Calculated properties

Crystal & Symmetry & Case & Theory & Remark & Result \\
\hline
hexagonal lanthanum(III) oxide & No. 164 & Al_La center, in its lowest form at each charge & DD-r2SCAN & not checked against measurements & (1+/0) defect level above the top of the valence band 1.24 eV; pressure dependence of the (+1/0) level above EV, d(ET − EV)/dP -3 meV/GPa; pressure dependence of the (+1/0) level depth below EC, d(EC − ET)/dP 6 meV/GPa \\
gaseous Ru(CO)2(PF3) & - & name: dicarbonyl(trifluorophosphine)ruthenium & binary-encounter-Bethe (BEB) theory on Hartree-Fock orbitals with an ωB97M-V threshold & not checked against measurements; Hartree-Fock's electronic state may differ from DFT's & maximum total EI cross section 15.6 Å²; incident electron energy at maximum ionization cross section 96 eV \\
the aqueous cleavage of the Si-O bond of SiH2(SiH3)-OH (a cluster model of silicon) by HF & - & 3 further explicit waters, etchant at 1 mol/L, associative path & ωB97M-V/SMD//B3LYP-D4 & this method missed its lab check; no saddle was found, so a constrained structure stands in for it & ΔE(TS3, Si–O cleavage) relative to isolated reactants -31.9 kJ mol⁻¹ \\
third intermediate in the aqueous cleavage of the Si-N bond of Si(OH)2F-NHSiH3 (a cluster model of silicon nitride) by water (helped by H3PO4) & - & 3 further explicit waters, etchant at 1 mol/L, associative path; at this point: adduct & B3LYP-D4/C-PCM & - & length of the Si–N bond to the leaving group 1.946 Å \\
[Zr(OH)₄(H₂O)₂](aq) + HCO₃⁻(aq) + H⁺(aq) ⇌ [Zr(CO₃)(OH)₂(H₂O)₃](aq) + H₂O & - & ligand, in any protonation state: carbonate & ωB97M-V/SMD//B3LYP-D4 with 12 explicit outer waters & not checked against measurements, and ωB97M-V/SMD's mean absolute error on binding constants is 1.8 log units & log K at 25 °C 13.5; ΔG° of reaction at 25 °C -77.0 kJ mol⁻¹ \\
a-InGaZnO₄ (low density, 4.75 g/cc) & - & O atom (neighbours Ga at 1.85 Å (which has 4 O), Ga at 1.89 Å (3 O), In at 2.21 Å (5 O), In at 2.58 Å (5 O); 3.02 Å from the defect) at interstitial H (charge -1; as H on metal; nearest metals Ga at 1.5 Å, Ga at 3.2 Å and In at 4.0 Å) & r2SCAN ΔSCF & not checked against measurements; a learned potential made the glass; usually not the lowest form at this charge; without the cell's charged background, about 0.2 eV higher per unit of positive charge & XPS chemical shift ΔEb of the O 1s level relative to its mean in the defect-free film 0.19 eV \\
H-terminated Si(100)-(2×1), one H per dimer atom & - & etch step H2O2(g) → H2O (near the surface, with no covalent bond to it) + O (on the site's own Si and its neighbour Ge), with the surface's Si-Ge (the named bond) parted (the first reaction of H2O2 near the Si-Ge dimer bond of (*Ge)2(*GeH)SiH; Ge in place of three of the site's Si neighbours), 1.18 nm² cell & transition-state theory on HSE06-D3(BJ)//r2SCAN+rVV10 & r2SCAN+rVV10 missed its lab check on barriers; another bond may react more easily & log10 of the reaction rate per free site (s⁻¹) from the gas at 1 Torr and 25 °C -12.2; log10 of the reaction rate per free site (s⁻¹) from the gas at 1 Torr and 250 °C -5.9; log10 of the reaction rate per free site (s⁻¹) from the gas at 1 Torr and 600 °C -2.3; log10 of the kinetic constant in s⁻¹ for the adsorbed molecule passing over the barrier at 25 °C -5.3; log10 of the kinetic constant in s⁻¹ for the adsorbed molecule passing over the barrier at 250 °C 2.0 \\
[MoO(O₂)₃]2- in aqueous media & - & roughly pentagonal bipyramidal, singlet, ligand bound by 6 O; ligand, in any protonation state: peroxide & ωB97M-V/SMD//B3LYP-D4 with 12 explicit outer waters & - & total IAO charge on the outer water molecules -0.47 e \\
otherwise hydrogen-covered silicon (001)-(2×1) surface & - & reaction PH3(g) → PH2* + H* (dissociative adsorption) at the two atoms of one dimer (bare Ge and bare Ge), 2.36 nm² cell & ωB97M-V//r2SCAN+rVV10 & r2SCAN+rVV10 missed its lab check on barriers & activation energy from the adsorbed state 1.05 eV; transition state energy with respect to the isolated reactants 0.07 eV; reverse barrier 2.00 eV \\
the reaction HCHO* → CH2* + O* on Si-terminated CoSi2(111) & - & - & harmonic transition-state theory on r2SCAN+rVV10//rev-vdW-DF2 & the same calculation in rev-vdW-DF2 missed its lab check on barriers & log10 kf(200 °C) in s⁻¹ 7.9; log10 kf(300 °C) in s⁻¹ 8.8; log10 kf(400 °C) in s⁻¹ 9.5; log10 of the backward rate constant in site⁻¹ s⁻¹ at 300 °C and unit coverages 3.7; log10 of the reactive sticking coefficient at 300 °C 0.0 \\
a Si dangling bond (backed by two N and one O) near the interface of Si2N2O on Si(001) & - & 3.4 Å into the amorphous Si2N2O from interface 2, total charge 0, reaction: Si• + H2O → Si-OH + H & RPBE & one path at one site in one model; the bonds that change differ from those named; the released atom ends up bonded, not free; not checked against measurements & ETS relative to neutral DB + H₂O(g) 2.15 eV \\
4H polytype of SiC (P6₃mc) with boron substituted for 2.78% of its carbon atoms (1.3×10²¹ dopants per cm³) & - & periodic array of neutral dopants, site beside 4 Si (quasi-cubic), at the undoped r2SCAN lattice, site symmetry 3m, no spin-orbit coupling & DFT (r2SCAN) & not checked against measurements; another form is close in energy, and other methods may prefer it; its carriers are neither clearly free nor bound; the valence band edge is ill-defined & dopant-induced shift ΔE of the lowest-lying sublevel of the minority-spin valence-band edge -0.236 eV; spectral weight of the lowest minority-spin level formed by the splitting of the top of the valence band 45 %; dopant-induced shift ΔE of the second-lowest sublevel of the minority-spin valence-band edge 0.432 eV; spectral weight of the 2nd-lowest sublevel of the split VB edge for minority spin 53 % \\
amorphous indium zinc oxide with an atomic In:Zn ratio of 1:3 & - & In atom (neighbours O at 2.09, 2.13, 2.14, 2.16 and 2.22 Å; nearest metal Zn at 2.96 Å; 4.01 Å from the defect) at interstitial H (charge 0; as H on metal; nearest metals Zn at 1.7 Å, Zn at 2.0 Å, Zn at 2.2 Å, Zn at 2.7 Å and Zn at 2.8 Å) & DFT (r2SCAN) & a learned potential made the glass; the structure isn't a minimum in HSE06; this form is never the stable one in HSE06 & s contribution to the local spin moment in the PAW sphere -0.001 electrons; p-orbital spin population in the atom's PAW sphere 0.000 electrons; d-projected spin population within the atomic PAW sphere 0.002 electrons \\
trigonal Al3 Pd2 & No. 164 & 0.2 at.% excess Al & RPBE + transition-state theory with r2SCAN vibrations & the same calculation in r2SCAN missed its lab check on diffusion in compounds; a lower path may exist & diffusion activation energy Q in the c direction at 300 °C for net transport of entire formula units (not tracer diffusion) 2.72 eV; lg(D∥c/(cm²/s)) for net, non-tracer transport of complete formula units, T = 100 °C -37.9; lg(D∥c/(cm²/s)) for net, non-tracer transport of complete formula units, T = 300 °C -25.0; lg(D∥c/(cm²/s)) for net, non-tracer transport of complete formula units, T = 400 °C -21.5 \\
α-cristobalite SiO₂(101) surface with 4.9 single silanol groups/nm² & - & reaction O-H* + SiH3(NSi2H6) → O-SiH2(NSi2H6)* + H2 (first ligand exchange), 1.63 nm² cell & transition-state theory on rev-vdW-DF2//r2SCAN+rVV10 & r2SCAN+rVV10 missed its lab check on barriers & base-10 log of the elementary-step rate constant, in s⁻¹, from the adsorbed initial state at 300 °C -1.1; base-10 log of the elementary-step rate constant, in s⁻¹, from the adsorbed initial state at 400 °C 0.7 \\
Cu–In pair (neutral atoms, isolated) & - & lowest electronic state found, spin-unrestricted & scalar-relativistic r2SCAN & - & ⟨S²⟩(R = 0.7 Å) 2.01; ⟨S²⟩(R = 0.8 Å) 2.01; ⟨S²⟩(R = 0.9 Å) 2.02; ⟨S²⟩(R = 1 Å) 2.02; ⟨S²⟩(R = 1.1 Å) 2.04; ⟨S²⟩(R = 1.2 Å) 2.03 \\
H interstitial in amorphous In-Ga-Zn-O (In:Ga:Zn = 2:3:1) & - & - & HISS & a learned potential made the glass; not checked against measurements; only 13 of 32 sites gave a value; in r2SCAN it would probably ionise first at some sites; a larger cell would probably lower r2SCAN's barrier at some sites & σ_sites of the minimum single-hop barrier for H moving from a metal to a hydroxyl, q = -1 0.47 eV \\
cubic C (carbon) & No. 227 & Siᵢ center, neutral, 2 unpaired electrons & r2SCAN + T-matrix and Boltzmann transport & this method missed its lab check; leaves out scattering by the defect's spin or reorientation & defect density threshold for 10% suppression of κph at room temperature 1.1e+18 cm⁻³; defect density threshold for 50% suppression of κph at room temperature 1.6e+19 cm⁻³ \\
one N atom replacing one O atom in amorphous In-Zn oxide (In:Zn atomic ratio 1:5) & - & at an O site originally bonded to Zn at 1.90 Å, Zn at 1.91 Å, Zn at 1.92 Å, In at 2.30 Å & DD-PBE0 & a learned potential made the glass; not checked against measurements, and a related check on crystals missed; one site in one model; may include the glass's own relaxation & (1+/1-) defect level below the bottom of the conduction band 1.19 eV; (1+/1-) defect level above the top of the valence band 1.57 eV \\
zinc blende Ga0.75Sc0.25N with Lu on 12.5% of the cation sites & - & stress-free, one quasi-random Ga30Sc12Lu6N48 cell & r2SCAN+rVV10 & - & Bader charge of Ga (average) 1.61 e; Bader charge of Sc (average) 1.87 e; Bader charge of Lu (average) 1.92 e; Bader charge of N (average) -1.72 e \\
periodic anatase TiO₂/GeO₂ (001) heterostructure & - & 2 and 2 cation planes in turn, stress-free, space group P21/m & DFT (LDA) & not checked against measurements & calculated Eg 2.3 eV \\
gas-phase ligand exchange Ru(Me-amd)2(CO)2 + Si2H6 → RuH(Me-amd)(CO)2 + CH3NC(CH3)N(CH3)SiH2SiH3 & - & Me-amd: N,N'-dimethylacetamidinate & transition-state theory with Eckart tunneling on ωB97M-V//ωB97X-D3(BJ) & not checked against measurements & log10 of the high-pressure-limit rate constant (cm³ molecule⁻¹ s⁻¹) at 100 °C -27.0; log10 of the high-pressure-limit rate constant (cm³ molecule⁻¹ s⁻¹) at 200 °C -24.8; log10 of the high-pressure-limit rate constant (cm³ molecule⁻¹ s⁻¹) at 300 °C -23.3; log10 of the high-pressure-limit rate constant (cm³ molecule⁻¹ s⁻¹) at 400 °C -22.2 \\
an O dangling bond (backed by one Hf) near the interface of amorphous HfO2 on monolayer WSe2 & - & 1.2 Å into the amorphous HfO2 from interface 1, total charge 0, reaction: O-H + H′2 → O-H′ + HH′ & r2SCAN+rVV10 & one path at one site in one model; more than one step, with one saddle converged; not checked against measurements & Ea,fwd 0.75 eV; reverse barrier 0.75 eV \\
C₃≡Si• defect near the nitrided SiO₂/4H-SiC interface on the (0001) and (000-1) faces & - & 0.7 Å into the 4H-SiC from interface 1, the Si face, (0001), of 4H-SiC against nitrided SiO2, total charge 0, reaction: Si• + H2O → Si-OH + H & HSE06 + transition-state theory with a kT/h prefactor & one path at one site in one model; the bonds that change differ from those named; not checked against measurements & log10 of the zero-point-energy-corrected forward reaction frequency in Hz (s⁻¹) at 125 °C 3.3; log10 of the zero-point-energy-corrected forward reaction frequency in Hz (s⁻¹) at 400 °C 7.4; log10 kr (s⁻¹, ZPE-corrected, T = 125 °C) 2.1; log10 kr (s⁻¹, ZPE-corrected, T = 400 °C) 6.8 \\
AlN(10-10), with one NH2 on each top Al and one H on each top N & - & band of the antisymmetric N-H stretch of weakly hydrogen-bonded NH2 bonded to Al (4 modes per cell) at the reacting site after the step N-H* + MoO2Cl2 → N-MoO2Cl* + HCl, 0.9 nm² cell & rev-vdW-DF2 & not checked against measurements; the product may have lower forms & infrared intensity I⊥ (per cell, field perpendicular to the surface plane) 6.7 km/mol \\
Si–C bond hydrolysis of the low-k SiCOH model cluster SiF₃-CH₃ in liquid water & - & 3 further explicit waters, in pure water, associative path & ωB97M-V/SMD//B3LYP-D4 & this method missed its lab check & electronic energy of the reactant complex relative to the isolated reactants -15.2 kJ mol⁻¹; electronic energy of the first transition state (Si-O bond formation) relative to the separated reactants -13.3 kJ mol⁻¹; ΔE_elec of the intermediate (adduct) vs. separated reactants -18.3 kJ mol⁻¹; ΔEel(TS2, Si–C cleavage + 2 H transfers) vs. separated reactants 108.2 kJ mol⁻¹; electronic energy of the product complex relative to the isolated reactants -101.0 kJ mol⁻¹ \\
α-SnO & P4/nmm & B on Sn's site & hybrid DFT (HSE06) & - & nearest-neighbor B-O distance (charge state +1) 1.37 Å; B off-site displacement, q = +1 1.28 Å \\
wurtzite GaN with B on 8.33% of the cation sites & - & (0001) film at +3% biaxial strain, one quasi-random Ga44B4N48 cell, single domain & DFT (r2SCAN) & not checked against measurements & elastic stiffness constant C11 318 GPa; elastic stiffness constant C12 89 GPa; elastic stiffness constant C13 88 GPa; elastic stiffness constant C33 359 GPa; elastic stiffness constant C44 105 GPa \\
gas-phase ion-pair formation e⁻ + InF3(py) → InF2(py)⁺ + F⁻ + e⁻ & - & py: pyridine & B2GP-PLYP-D3(BJ)//ωB97X-D3(BJ) & not checked against measurements & thermochemical threshold at 0 K 8.31 eV \\
the reaction SiHCl3* → SiHCl2* + Cl* on Si-terminated Mo3Si(110) & - & - & RPBE//rev-vdW-DF2 & not checked against measurements & reaction energy with each species adsorbed separately -0.76 eV \\
bare W(110) slab & - & inhibitor layer of benzenethiol (bound by PhSH → C6H5* + S* + ½ H2), 1.48 nm² cell, 0.7 molecules per nm² & r2SCAN+rVV10 & the first product reacted further; this form may be reached only by further steps & work function 4.47 eV \\
tetragonal (P42/nmc) ZrO₂ doped with Nb on 12.5% of the cation sites and charge-compensating vacancies on 3.12% of the cation sites & - & stress-free, one quasi-random Zr27Nb4O64 cell & hybrid DFT (HSE06) & not checked against measurements; the tetragonal cell is distorted, and is tetragonal only on average & direction-averaged optical permittivity 4.78 \\